First-principles data

At the r2SCAN-D4//ωB97X-D3(BJ) (ωB97X-V for some structures) level, the gas-phase oxygen transfer Ru(cymene) + N2O → RuO(cymene) + N2 (cymene: p-cymene) (remark: the same calculation in ωB97M-V missed its lab check on transition metals' reaction enthalpies) shows a reaction enthalpy at 298 K of -341.5 kJ/mol.

At the PBE0-D3(BJ)//ωB97X-D3(BJ) level, the gas-phase ligand exchange ZnCl2 + Al(N(CH3)2)3 → Zn(N(CH3)2)Cl + Al(N(CH3)2)2Cl (remark: not checked against measurements) shows a reaction enthalpy at 298 K of 30.6 kJ/mol.

At the r2SCAN-D4//ωB97X-D3(BJ) level, the oxidative addition reaction IrH(PF3)3 + H2O → IrH2(OH)(PF3)3 in the gas phase (remark: the same calculation in ωB97M-V missed its lab check on transition metals' reaction enthalpies) shows a reaction enthalpy at 298 K of -32.1 kJ/mol.

According to PBE0-D3(BJ)//ωB97X-D3(BJ), the gas-phase protolysis WCl6 + HBr → WBrCl5 + HCl (remark: the same calculation in ωB97M-V missed its lab check on transition metals' reaction enthalpies) has a reaction enthalpy at 298 K of -1.1 kJ/mol.

According to ωB97M-V//ωB97X-D3(BJ), the abstraction reaction SiH3N(CH3)2 + O → SiH3N(CH2)(CH3) + OH in the gas phase has a reaction enthalpy at 298 K of -48.5 kJ/mol, a Gibbs energy of reaction at 100 °C and 1 bar of -61.4 kJ/mol, a Gibbs energy of reaction at 200 °C and 1 bar of -65.1 kJ/mol, a Gibbs energy of reaction at 300 °C and 1 bar of -69.0 kJ/mol and a Gibbs energy of reaction at 400 °C and 1 bar of -73.0 kJ/mol.

At the r2SCAN-D4//ωB97X-D3(BJ) level, the oxidative addition reaction RuH2(PF3)3 + Si2H6 → RuH2(SiH3)2(PF3)3 in the gas phase (remark: the same calculation in ωB97M-V missed its lab check on transition metals' reaction enthalpies; an atom bridges the metal and another atom in the product; the path may end in a higher isomer of the product) shows a reaction enthalpy at 298 K of -147.3 kJ/mol.

According to PBE0-D3(BJ)//ωB97X-D3(BJ), the gas-phase oxidative addition Rh(acac)(cod) + CH3OH → RhH(CH3O)(acac)(cod) (acac: acetylacetonate, cod: 1,5-cyclooctadiene) (remark: the same calculation in ωB97M-V missed its lab check on transition metals' reaction enthalpies; a species has a lower, rearranged form) has a reaction enthalpy at 298 K of 102.0 kJ/mol.

At the PW6B95-D3(BJ)//ωB97X-D3(BJ) level, the oxidative addition reaction IrH(CO)3 + CH4 → IrH2(CH3)(CO)3 in the gas phase (remark: the same calculation in ωB97M-V missed its lab check on transition metals' reaction enthalpies) shows a reaction enthalpy at 298 K of 21.1 kJ/mol.

At the ωB97M-V//ωB97X-D3(BJ) level, the gas-phase ligand exchange Rh(hfac)(CO)2 + SiH2Cl2 → RhH(CO)2 + SiHCl2OC(CF3)(CHC(CF3)(O)) (hfac: hexafluoroacetylacetonate) (remark: not checked against measurements) shows a reaction enthalpy at 298 K of 93.7 kJ/mol, a Gibbs energy of reaction at 100 °C and 1 bar of 80.4 kJ/mol, a Gibbs energy of reaction at 200 °C and 1 bar of 77.1 kJ/mol, a Gibbs energy of reaction at 300 °C and 1 bar of 73.8 kJ/mol and a Gibbs energy of reaction at 400 °C and 1 bar of 70.5 kJ/mol.

According to ωB97M-V//ωB97X-D3(BJ), SiH3N(CH3)2 + CH3CH(CH3)OH → SiH3OCH(CH3)2 + HN(CH3)2 (gas-phase protonolysis) has a reaction enthalpy at 298 K of -40.6 kJ/mol, a Gibbs energy of reaction at 100 °C and 1 bar of -39.5 kJ/mol, a Gibbs energy of reaction at 200 °C and 1 bar of -38.6 kJ/mol, a Gibbs energy of reaction at 300 °C and 1 bar of -37.6 kJ/mol and a Gibbs energy of reaction at 400 °C and 1 bar of -36.5 kJ/mol.

According to ωB97M-V//ωB97X-D3(BJ), the gas-phase ligand exchange Rh(EtCp)(chd) + AlH3 → RhH(chd) + AlH2(EtCp) (chd: 1,3-cyclohexadiene) (remark: not checked against measurements) has a reaction enthalpy at 298 K of 149.2 kJ/mol, a Gibbs energy of reaction at 100 °C and 1 bar of 128.8 kJ/mol, a Gibbs energy of reaction at 200 °C and 1 bar of 122.7 kJ/mol, a Gibbs energy of reaction at 300 °C and 1 bar of 116.5 kJ/mol and a Gibbs energy of reaction at 400 °C and 1 bar of 110.2 kJ/mol.

According to PBE0-D3(BJ)//ωB97X-D3(BJ), Ta(OH)I4 + H2O → Ta(OH)2I3 + HI (gas-phase protonolysis) (remark: the same calculation in ωB97M-V missed its lab check on transition metals' reaction enthalpies) has a reaction enthalpy at 298 K of -19.0 kJ/mol.